Computed values

formula  system  theory  remark  F 1s binding energy shift relative to F bonded to B in gas-phase BF₃ [eV]
monoclinic HfO₂(001) hydroxylated to 7.6 bridged OH groups/nm²  F atom (bonded to B; accepting an H bond from O; one of 2 alike) of intact adsorbed BF3, coverage 0.95 × 10¹⁴ cm⁻²  HSE06 ΔSCF on r2SCAN+rVV10 geometries  not checked against measurements  -3.63